| formula | space group | functional | remark | result |
|---|---|---|---|---|
| Ti$_{2}$Mn$_{3}$Li$_{3}$O$_{10}$ | P-1 | r2SCAN+U | - | electron density of states mass 11 m_e; effective density of conduction states at 300 K 9.1e+20 per cm³; distance to the next conduction band of its spin 0.33 eV; hole mass 3.6 m_e; hole density of states mass 4.1 m_e; effective density of valence states at 300 K 2.1e+20 per cm³ |
| PdNi$_{4}$ | Immm | DFT-r2SCAN | - | shear modulus 89.0 GPa; Young's modulus 233 GPa; Poisson ratio 0.31; density 9.84 g/cm³; hydrostatic bulk modulus 206 GPa; universal anisotropy index 0.84 |
| Y3SbO7 | Cmcm | DFT-r2SCAN | - | mean Bader charge (Y) 2.26 e; mean Bader charge (Sb) 3.09 e; mean Bader charge (O) -1.41 e |
| C16H8Cl2N2O2S2 | P-1 | DFT-HSE06 | - | calculated band gap 1.77 eV |
| PbAgF$_{4}$ | I4/mcm | DFT-r2SCAN | - | electrons per atom (filled shells, Ag 4d) 9.3; band centre from the valence band top (filled shells, Ag 4d) -2.62 eV; electrons per atom (filled shells, Pb 6s) 1.9; band centre from the valence band top (filled shells, Pb 6s) -4.67 eV; electrons per atom (filled shells, Pb 6p) 0.6; band centre from the valence band top (filled shells, Pb 6p) -3.90 eV |
| InMn$_{2}$Ti$_{3}$ | P4/mmm | DFT-r2SCAN | - | mean Bader basin volume (Ti) 10.8 Å³; mean Bader basin volume (Mn) 17.3 Å³; mean Bader basin volume (In) 23.1 Å³ |
| NpCrNa$_{2}$O$_{6}$ | P2$_{1}$/c | r2SCAN+U | - | field gradient Vzz (Na) -0.62 ×10²¹ V/m²; field gradient's asymmetry (Na) 0.56; quadrupole coupling size (Na) 1.57 MHz; highest NQR line (Na) 0.824 MHz; field gradient Vzz (Cr) -0.21 ×10²¹ V/m²; field gradient's asymmetry (Cr) 0.80 |
| ZnRh$_{9}$Ta$_{2}$ | P4/mmm | DFT-r2SCAN | - | states at Fermi level with spin-orbit coupling 0.69 per eV per atom; cohesive energy with spin-orbit coupling 5.80 eV/atom |
| Mg2TiO4 | Pbam | DFT-r2SCAN | - | mean Bader basin volume (Mg) 4.7 Å³; mean Bader basin volume (Ti) 6.7 Å³; mean Bader basin volume (O) 13.8 Å³ |
| SnF$_{3}$ | P-1 | r2SCAN+rVV10 | - | volume 14.6 Å³ per atom |
| C$_{5}$H$_{9}$N$_{3}$O | P2$_{1}$/c | r2SCAN+rVV10 | - | distance to the next valence band 0.00 eV |
| Co$_{2}$Fe$_{5}$ | P-1 | DFT-r2SCAN | metallic, and in good metals electrons carry most of the heat | bulk over shear modulus 1.93; longitudinal sound speed 6.35 km/s; transverse sound speed 3.51 km/s; mean sound speed 3.91 km/s; Debye temperature 517 K; minimum lattice thermal conductivity 1.5 W/(m K) |
| PdVTa$_{6}$ | I4/mmm | DFT-r2SCAN | - | elastic constant (C11) 291 GPa; elastic constant (C12) 128 GPa; elastic constant (C13) 172 GPa; elastic constant (C33) 268 GPa; elastic constant (C44) 77.1 GPa; elastic constant (C66) 65.6 GPa |
| DyH$_{2}$I | R-3m | r2SCAN+rVV10 | - | electron mass (in the ab plane) 0.99 m_e; electron mass (along c) 2.5 m_e |
| AlCuBaGe$_{2}$ | I-4m2 | DFT-r2SCAN | - | states at the Fermi level 0.21 per eV per atom |
| SnSrSeS | Pmm2 | r2SCAN+rVV10 | - | electron density of states mass 0.62 m_e; effective density of conduction states at 300 K 1.2e+19 per cm³; distance to the next conduction band 0.44 eV; hole mass 0.16 m_e; hole density of states mass 0.26 m_e; effective density of valence states at 300 K 3.3e+18 per cm³ |
| Y4Ti3O12 | P-1 | DFT-r2SCAN | - | mean electron mass 12.00 electron masses |
| GaPtV | Cmmm | DFT-HSE06 | - | calculated band gap 0.00 eV |
| TaCeLaN$_{4}$ | Cmcm | DFT-r2SCAN | - | electron density of states mass 1.1 m_e; effective density of conduction states at 300 K 3e+19 per cm³; distance to the next conduction band 0.13 eV; hole mass 0.73 m_e; hole density of states mass 2.3 m_e; effective density of valence states at 300 K 8.6e+19 per cm³ |
| Ga$_{4}$Au$_{5}$Ni | C2/m | DFT-r2SCAN | - | volume 17.4 Å³ per atom |
| AuHf$_{3}$C$_{2}$ | P6$_{3}$/mmc | DFT-r2SCAN | - | plasma frequency 3.84 eV; rms Fermi velocity 3.72 ×10⁵ m/s; resistivity times mean free path 14.0 ×10⁻¹⁶ Ω m²; lowest plasma frequency 3.38 eV; highest plasma frequency 4.06 eV; resistivity times mean free path along best axis 13.0 ×10⁻¹⁶ Ω m² |
| CaSnRuO6 | P-31c | DFT-r2SCAN | - | states at the Fermi level per eV per atom of its element (Ca 3d) 0.038; states at the Fermi level per eV per atom of its element (Sn 5s) 0.017; states at the Fermi level per eV per atom of its element (Sn 5p) 0.037; states at the Fermi level per eV per atom of its element (Ru 4d) 1.44; states at the Fermi level per eV per atom of its element (O 2p) 0.41 |
| Fe$_{2}$YBa$_{3}$O$_{9}$ | P-3m1 | DFT-HSE06 | - | calculated gap of one spin 2.64 eV |
| ZrScCa$_{2}$O$_{6}$ | P2$_{1}$/c | DFT-r2SCAN | - | resistivity times mean free path along worst axis 69.6 ×10⁻¹⁶ Ω m²; spin polarisation of current -100 % |
| CuNiCa$_{2}$As$_{2}$ | P-6m2 | DFT-r2SCAN | - | mean Bader charge (Ca) 1.43 e; mean Bader charge (Ni) -0.34 e; mean Bader charge (Cu) -0.15 e; mean Bader charge (As) -1.18 e |
| Zr3Zn5 | Cmmm | DFT-r2SCAN | - | interband ε2 (0.5 eV) 31; interband ε2 (0.75 eV) 38; interband ε2 (1 eV) 31; interband ε2 (1.25 eV) 29; interband ε2 (1.5 eV) 25; interband ε2 (2 eV) 20 |
| Ti$_{3}$Am$_{2}$O$_{8}$ | C2/m | r2SCAN+U | - | energy of formation -3.31 eV per atom |
| ThLi$_{8}$Se$_{6}$ | R-3 | DFT-r2SCAN | - | electrons per atom (filled shells, Th 6d) 2.3; electrons per atom (filled shells, Th 5f) 0.7; band centre from the valence band top (filled shells, Th 5f) -0.74 eV; electrons per atom (filled shells, Se 4p) 5.1; band centre from the valence band top (filled shells, Se 4p) -1.23 eV |
| C$_{18}$H$_{13}$NO$_{4}$ | P-1 | DFT-HSE06 | - | calculated band gap 3.65 eV |
| Pb$_{3}$FeF$_{9}$·H$_{2}$O | P-1 | r2SCAN+U | - | largest spin moment within a sphere 4.04 μB |
| CoScSb | F-43m | DFT-r2SCAN | - | states at the Fermi level 1.05 per eV per atom |
| barium metasilicate | P-1 | DFT-r2SCAN | - | r2SCAN gap without the coupling 4.93 eV |